{"formula": "monoclinic Pt2SSe2Te", "sg": "Pm, No. 6", "case": "N_Se center (site 1 of 2), 1/8 substitution", "xc": "DFT-PBE", "remark": "doubtful: it includes the strain energy of another functional's geometry", "substitution energy [eV]": 2.91}
{"formula": "monoclinic ScYSi2O7", "sg": "C2, No. 5", "case": "neutral Li_i center, 33-atom supercell, elemental reference states", "xc": "DFT-r2SCAN", "formation energy [eV]": 1.50}